First-principles data

(10-10)-oriented Y3NiCu2Al3 surface in P-62m, slab thickness = 12.0 Å
functional: PBEsol
surface formation energy: 1.54 J/m^2

(100)-oriented Mn5ZnGa2 surface in I4/mmm, slab thickness = 7.5 Å
functional: MACE-MPA-0 (machine-learned potential)
surface formation energy: 1.63 J/m^2

(111)-oriented L12 PuPd3 surface in Pm-3m, slab thickness = 4.7 Å
functional: PBEsol
surface formation energy: 1.56 J/m^2

(010)-oriented CdZn3Se2Te2 surface in Cm, slab thickness = 6.3 Å
functional: r2SCAN
surface formation energy: 0.31 J/m^2

(001)-oriented KTlCl4 surface in I4_1/a, slab thickness = 3.8 Å
functional: PBEsol
surface formation energy: 0.09 J/m^2

(101)-oriented Hf5SnSb2 surface in I4/mcm, slab thickness = 7.5 Å
functional: vdW-DF-C09
remark: doubtful: it includes the strain energy of another functional's geometry
surface formation energy: 1.68 J/m^2

(110)-oriented Ti6N5 surface in C2/m, slab thickness = 12.8 Å
functional: r2SCAN
surface formation energy: 2.65 J/m^2

(111)-oriented PuRh3 surface in Pm-3m, slab thickness = 4.5 Å
functional: HISS
remark: doubtful: it includes the strain energy of another functional's geometry
surface formation energy: 1.02 J/m^2